bare a-Al2O3, etch step *AlBr + HBr(g) → *AlBr-Br + H (on 1 Br) (HBr splitting its H-Br bond; once the site has reacted with 1 HBr), at a site with one Al that starts bonded to O at 1.71, O at 1.79, O at 1.82 and Br at 2.27 Å, 1.11 nm² cell; r²SCAN+rVV10 (remark: one patch of a glass that a learned potential made; so low a frequency is only rough); lower bound on the transition state's imaginary frequency: 74 cm-1
cubic Y2O3 (space group Ia-3), silicon substitutional on yttrium complexed with a nitrogen substitutional on oxygen, charge 0, C1 symmetry, local vibrational mode: the 4th highest of 4, mainly a stretch of O-Si; r2SCAN; angle of the motion from a ⟨110⟩ direction (for the defect's Si): 15 degrees